Simulation summary

Calculations on melt-quenched amorphous Sr0.47Zr0.38Hf0.15O1.53 with r2SCAN with HSE06's shift (remark: a learned potential made the glass) yield a calculated Tauc gap of 5.24 eV and a refractive index at 633 nm of 1.945.
With r2SCAN, we obtain for melt-quenched amorphous Ta0.4Hf0.35Mg0.25O1.95 (remark: a learned potential made the glass) a static dielectric constant of 16.9.
With r2SCAN with HSE06's shift, we obtain for melt-quenched amorphous Al0.69B0.31O1.5 (remark: a learned potential made the glass) a calculated Tauc gap of 6.30 eV and a refractive index at 633 nm of 1.619.
With r2SCAN with HSE06's shift, we obtain for melt-quenched amorphous Si0.91Ca0.09OxNy (N/(N+O) = 0.39) (remark: a learned potential made the glass) a calculated Tauc gap of 5.42 eV and a refractive index at 633 nm of 1.710.
With r2SCAN+rVV10, we obtain for melt-quenched amorphous Hf0.7La0.3OxNy (N/(N+O) = 0.5) (remark: a learned potential made the glass) a density of 8.719 g/cm³, a Young's modulus of 127 GPa, a mean coordination of the cations of 5.93, a mean bond length of 2.270 Å and a formation energy of -2.68 eV/atom.
Calculations on amorphous Zr38Ge35Hf27 oxide with r2SCAN with HSE06's shift (remark: a learned potential made the glass) yield a calculated Tauc gap of 5.17 eV and a refractive index at 633 nm of 2.021.
With r2SCAN, we obtain for melt-quenched amorphous Si0.43N0.42H0.15 (2.571 g/cm3) (remark: a learned potential made the glass) a static dielectric constant of 8.48.
Calculations on a-W33Zr67 with r2SCAN (remark: a learned potential made the glass) yield a density of 9.708 g/cm³, a mean coordination of 12.5, a mean bond length of 3.102 Å and a formation energy of 0.201 eV/atom.
With r2SCAN+rVV10, we obtain for amorphous Si68H32 at 2.124 g/cm³ (remark: a learned potential made the glass) a Young's modulus of 82.9 GPa, a mean coordination of 4.00, a mean bond length of 2.332 Å, a formation energy of 0.215 eV/atom and a pressure of 3.4 GPa.
With r2SCAN, we obtain for melt-quenched amorphous Si0.75B0.25OxNy (N/(N+O) = 0.47) (remark: a learned potential made the glass) a static dielectric constant of 5.03.
Calculations on melt-quenched amorphous Ge31S54Se15 with r2SCAN with HSE06's shift (remark: a learned potential made the glass) yield a refractive index at 1550 nm of 2.157.
Calculations on melt-quenched amorphous Al0.39B0.32Si0.18K0.11O1.48 with r2SCAN+rVV10 (remark: a learned potential made the glass) yield a density of 2.383 g/cm³, a Young's modulus of 56.1 GPa, a mean coordination of the cations of 4.23, a mean bond length of 1.898 Å and a formation energy of -2.88 eV/atom.
Calculations on melt-quenched amorphous Zn0.77Ga0.23O1.115 with r2SCAN+rVV10 (remark: a learned potential made the glass) yield a density of 5.397 g/cm³, a Young's modulus of 92.8 GPa, a mean coordination of the cations of 4.20, a mean bond length of 1.958 Å and a formation energy of -1.66 eV/atom.
With r2SCAN with HSE06's shift, we obtain for amorphous In76Ga24 oxide (remark: a learned potential made the glass) a refractive index at 633 nm of 2.093.
With r2SCAN+rVV10, we obtain for melt-quenched amorphous Ge26Se64Sn10 (remark: a learned potential made the glass) a density of 4.496 g/cm³, a Young's modulus of 17.1 GPa, a mean coordination of 2.69, a mean bond length of 2.464 Å and a formation energy of -0.236 eV/atom.
Calculations on amorphous Al52Si30Y18 oxynitride with 13% N with r2SCAN with HSE06's shift (remark: a learned potential made the glass) yield a calculated Tauc gap of 5.45 eV and a refractive index at 633 nm of 1.749.